When a dilute Li solute in cubic FeCo3 in Pm-3m, no. 221 is calculated with r²SCAN, the ΔH_sol(Li) is 0.54 eV, the Li solution enthalpy at saturation is 0.54 eV and the ΔV_rel(Li) is -0.5 Å3.
When a dilute Li solute in hexagonal pentaniobium trisilicide is calculated with r²SCAN, the ΔH_sol(Li) is 0.89 eV, the Li solution enthalpy at saturation is 0.89 eV and the ΔV_rel(Li) is 0.6 Å3.
When a dilute Li solute in orthorhombic FeCo2B in Pnma, no. 62 is calculated with r²SCAN, the ΔH_sol(Li) is -0.05 eV, the Li solution enthalpy at saturation is -0.05 eV and the ΔV_rel(Li) is -0.9 Å3.
When a dilute Li solute in Co5Si2B in I4/mcm is calculated with r²SCAN, the ΔH_sol(Li) is -0.19 eV, the Li solution enthalpy at saturation is 0.24 eV and the ΔV_rel(Li) is -2.6 Å3.